Calculated properties

Ag₂K₂GeS₄ (Fddd)
functional: r2SCAN
nearest-neighbour Ge–S distance: 2.23 angstrom
nearest-neighbour Ag–S distance: 2.41 angstrom
nearest-neighbour K–S distance: 3.24 angstrom

ZrHf₂S₆ (C2/m)
functional: r2SCAN+rVV10
nearest-neighbour Hf–S distance: 2.54 angstrom
nearest-neighbour Zr–S distance: 2.56 angstrom

Al9CrO12(BO3)2 (P1)
functional: r2SCAN+U
nearest-neighbour B–O distance: 1.36 angstrom
nearest-neighbour Al–O distance: 1.73 angstrom
nearest-neighbour Cr–O distance: 1.94 angstrom

Na6(SO4)2ClF (Fm-3m)
functional: r2SCAN
nearest-neighbour S–O distance: 1.48 angstrom
nearest-neighbour Na–F distance: 2.23 angstrom
nearest-neighbour Na–Cl distance: 2.79 angstrom

pyrargyrite (Ag3SbS3) (R3c)
functional: r2SCAN
nearest-neighbour Ag–S distance: 2.44 angstrom
nearest-neighbour Sb–S distance: 2.47 angstrom

ZrNF (P2₁/c)
functional: r2SCAN
nearest-neighbour Zr–N distance: 2.11 angstrom
nearest-neighbour Zr–F distance: 2.21 angstrom

Ni₄YP₂ (P4₂/mnm)
functional: r2SCAN
nearest-neighbour Ni–P distance: 2.29 angstrom
nearest-neighbour Y–P distance: 2.79 angstrom

Hf₂NiS₄ (Cm)
functional: r2SCAN
nearest-neighbour Ni–S distance: 2.18 angstrom
nearest-neighbour Hf–S distance: 2.51 angstrom

VCsOF₄ (Pnma)
functional: r2SCAN
nearest-neighbour V–O distance: 1.58 angstrom
nearest-neighbour V–F distance: 1.79 angstrom
nearest-neighbour Cs–F distance: 3.01 angstrom

TiNa₃Cl₆ (P2₁/c)
functional: r2SCAN+U
nearest-neighbour Ti–Cl distance: 2.44 angstrom
nearest-neighbour Na–Cl distance: 2.71 angstrom

Zn₃As₂O₆ (Pbam)
functional: r2SCAN
nearest-neighbour As–O distance: 1.77 angstrom
nearest-neighbour Zn–O distance: 1.93 angstrom

GeSiSe₃ (C2/m)
functional: r2SCAN+rVV10
nearest-neighbour Si–Se distance: 2.24 angstrom
nearest-neighbour Ge–Se distance: 2.52 angstrom

TiFeF₆ (P1̄)
functional: r2SCAN+U
nearest-neighbour Ti–F distance: 1.87 angstrom
nearest-neighbour Fe–F distance: 2.02 angstrom

YNiC (P42/mmc)
functional: r2SCAN
nearest-neighbour Ni–C distance: 1.81 angstrom
nearest-neighbour Y–C distance: 2.51 angstrom

SbB₃O₆ (C2)
functional: r2SCAN
nearest-neighbour B–O distance: 1.34 angstrom
nearest-neighbour Sb–O distance: 1.97 angstrom

CdAg₂SiTe₂Se₂ (Fmm2)
functional: r2SCAN+rVV10
nearest-neighbour Si–Se distance: 2.30 angstrom
nearest-neighbour Si–Te distance: 2.51 angstrom
nearest-neighbour Ag–Se distance: 2.62 angstrom
nearest-neighbour Cd–Se distance: 2.74 angstrom

Mg3Fe4V6O24 (P-1)
functional: r2SCAN+U
nearest-neighbour V–O distance: 1.63 angstrom
nearest-neighbour Fe–O distance: 1.89 angstrom
nearest-neighbour Mg–O distance: 2.01 angstrom

Fe₂Si (P3̄m1)
functional: r2SCAN
nearest-neighbour Fe–Si distance: 2.35 angstrom
shortest Fe–Fe distance: 2.41 angstrom

U(HPO3)2 (P-3m1)
functional: r2SCAN+rVV10
nearest-neighbour H–P distance: 1.40 angstrom
nearest-neighbour P–O distance: 1.53 angstrom
nearest-neighbour U–O distance: 2.24 angstrom

TaLi₃O₄ (P2/c)
functional: r2SCAN
nearest-neighbour Ta–O distance: 1.89 angstrom
nearest-neighbour Li–O distance: 2.05 angstrom

Gd2Si2O7 (C2/m)
functional: r2SCAN
nearest-neighbour Si–O distance: 1.62 angstrom
nearest-neighbour Gd–O distance: 2.29 angstrom

RhAgS₂ (R3̄m)
functional: r2SCAN
nearest-neighbour Ag–S distance: 2.37 angstrom
nearest-neighbour Rh–S distance: 2.37 angstrom

Ta₃Bi₂S₆ (P6₃/mcm)
functional: r2SCAN
nearest-neighbour Ta–S distance: 2.46 angstrom
nearest-neighbour Bi–S distance: 2.83 angstrom

CuCaN (P4₂/mmc)
functional: r2SCAN
nearest-neighbour Cu–N distance: 1.83 angstrom
nearest-neighbour Ca–N distance: 2.49 angstrom